Simulation summary

We ran HSE06 hybrid DFT on NiSr<sub>2</sub>PoO<sub>6</sub> (Fm-3m) and found that its volume is 13 Å³/atom.

We ran DFT (PBE) on MnIrAl (I-4m2) and found that its volume is 17 Å³/atom.

When calcium iron oxide (CaFe<sub>2</sub>O<sub>4</sub>) (Pnma) is calculated with r2SCAN meta-GGA, the volume is 11 Å³/atom.

When rubidium magnesium fluoride (Rb<sub>2</sub>MgF<sub>4</sub>) (Fd-3m) is calculated with r2SCAN meta-GGA, the volume is 19 Å³/atom.